DFT results

| crystal | space group | case | functional | minimum H-Cu distance [Å] |
|---|---|---|---|---|
| Cu (copper) | Fm-3m | W_Cu + H_i defect complex, 108-site supercell, 1.81 Å apart, sharing 3 host neighbours, H beside 3 Cu | r²SCAN | 1.65 |